Computed values

Crystal, Symmetry, Functional, Refractive index at long wavelengths, Electronic permittivity, Refractive index at 589 nm, Birefringence at long wavelengths, Birefringence at 589 nm, Abbe number
monoclinic Br6CrCs2V, #12, r2SCAN+U+rVV10 shifted to the HSE06 gap, 1.82, 3.30, 1.85, 0.041, 0.044, 30